Simulation summary

Calculations on gaseous C6H6 with PBE0-D3(BJ) yield a C–H distance of 1.08 Å and a C-C distance of 1.39 Å.
With LAK on r2SCAN geometries, we obtain for an H atom (neighbours Zn at 1.71 Å (which has 3 O), In at 1.90 Å (5 O); nearest O at 2.58 and 2.63 Å) at interstitial H (charge -1; as H on metal; nearest metals Zn at 1.7 Å, In at 1.9 Å, In at 2.9 Å, Zn at 3.1 Å and In at 3.5 Å) in In-Ga-Zn oxide (amorphous, 5:1:3 metal atomic ratio) (remark: such values missed their lab check, which had only other elements; a learned potential made the glass; usually not the lowest form at this charge; includes a lasting rearrangement of the glass) a ²H QCC (C_Q) of 0.055 MHz and an electric-field-gradient (EFG) asymmetry η of 0.43.